Computed values

We ran MACE-MPA-0+D3(BJ) (machine-learned potential) on Bi2Ba5O2 (C2/m) and found that its minimum optical phonon frequency ω_min at the Γ point (imaginary modes negative) is 38.74 cm⁻¹.
When a (110) film of InMnI3 (about 8 Å thick (on the ordered crystal's own axes), with Cl for the outermost I) is calculated with PBEsol+DMFT, the largest persistent d-electron local moment in the paramagnet is 4.837 μB and the largest instantaneous d-shell moment m_inst is 4.854 μB.
We ran PET-OMat-S (machine-learned potential) on NiMoTi4 (P4/mmm) and found that its mean atomic volume is 15.5 Å^3/atom.
When Sr_Gd (site 1 of 2) in cubic Gd2O3 (1/16 substitution) is calculated with DFT (r2SCAN), the total spin magnetic moment of the cell is 104 μB and the maximum site-projected spin moment is 6.902 μB.
We ran HISS on Sb_Ga⁰ (site 1 of 3) in Ga3NAsSb (Cm) (36-atom simulation cell) and found that its N(E) within ~0.4 eV of EF is 0.118 states/eV per atom.
We ran r²SCAN+D3(BJ) on AlGaSeS (P-3m1) and found that its conduction-band effective mass is 0.53 m₀.
When Mg_In in InIr2Sc (Fm-3m) (1/8 substitution) is calculated with PET-MAD-S 1.6 (machine-learned potential), the substitution energy is -0.47 eV.
We ran DFT (r2SCAN) on the (11-20) surface of Zr2Mo2C3 (R3m) (7.9 Å film) and found that its N(E) within ~0.2 eV of EF is 0.602 states/eV per atom.